At the r2SCAN level, calcium aluminum tantalum sulfide (CaAl$_{2}$TaS$_{6}$) (space group P2/m, No. 10) shows a volume per atom of 21.2 Å³ per atom.

According to r2SCAN, MnScN2 (space group P4/nmm) has a volume per atom of 10.3 Å³ per atom.